Computed values

VSb3Rh12 [Im-3m, no. 229]; r2SCAN; volume 15 Å³ per atom
AuAg5Zn6 [P-1, no. 2], neutral point defect V_{Zn} (12-fold site), periodic cell with 24 atoms; PBEsol; largest shift of a host atom 0.453 Å
niobium gallium carbide MAX phase [P63/mmc, no. 194], point defect Mo_{Nb}, substituted fraction x = 1/16; PBEsol; substitution energy 0.8 eV
Li5CuO4 [C2/m, no. 12]; GW (G0W0 from r2SCAN); onset of strong absorption (10 per μm) 3.855 eV; reflectance at 589 nm 10.90 %; refractive index at 589 nm 1.986; extinction coefficient at 589 nm 0.000; refractive index at 193 nm 1.792; extinction coefficient at 193 nm 1.048
PdNi2Au3Sn6(10-10) [P-3m1, no. 164], 10.7 Å thick; r2SCAN; density of states within about 0.2 eV of the Fermi level 0.483 states/eV per atom
Fe4PdNi5 [Pmmm]; PBEsol; volume 11 Å³ per atom
4H-tin disulfide, point defect Au_{Sn}, substituted fraction x = 1/18; rVV10; net spin moment of the cell 1 μB; largest spin moment on one atom 0.247 μB
GdPd2Si(100) [Pnma, no. 62], 11.0 Å thick; PBEsol; density of states within about 0.2 eV of the Fermi level 0.745 states/eV per atom; spin polarisation near the Fermi level -21.61 %; largest spin moment on one atom 7.017 μB
Ti2CrCo [P4/mmm, no. 123], neutral point defect V_{Co}, 32-atom simulation cell, with respect to the elemental phases; PBEsol; formation energy 1.9 eV
AsSeCl [C2/m, no. 12]; HSE06+D3; theoretical band gap 1.6 eV
In5AlAs2P2Sb2 [Pm, no. 6]; r2SCAN+rVV10 (remark: doubtful: it includes the strain energy of another functional's geometry); formation energy -0.3 eV per atom
SbAs2Se6 [C2/c, no. 15]; HSE06 (remark: doubtful: it includes the strain energy of another functional's geometry); formation energy 0.0 eV per atom